First-principles data

ring-C6 adsorbed on Ni-terminated δ-Ni2Si(100) (axes b < a < c), ring-C6: a ring of bare carbon atoms by rev-vdW-DF2 (remark: this method missed its lab check) -> formation energy (against CH4(g) and H2(g)) 12.84 eV
amorphous In-Ga-Zn oxide (In:Ga:Zn = 1:1:2), Ga atom (bonded to 4 O; 3.85 Å from the defect) at an O vacancy holding one H (charge -1; as H on metal; the missing O was bonded to 2 In and 2 Zn; nearest metals In at 1.7 Å, Zn at 1.9 Å, Zn at 2.0 Å, Zn at 2.6 Å and Zn at 3.3 Å) by DFT-r2SCAN (remark: not checked against measurements; a learned potential made the glass; it may ionize in a larger cell; metals trap two of the electrons, and in HSE06 such forms are almost never as stable as charge +1; includes a lasting rearrangement of the glass; without the cell's charged background, about 0.2 eV higher per unit of positive charge; with the core hole its sign may differ) -> initial-state Ga 1s binding-energy shift (relative to its element's mean in the defect-free film) -0.25 eV, initial-state Ga 1s binding-energy shift (relative to the same atom without the defect) 0.20 eV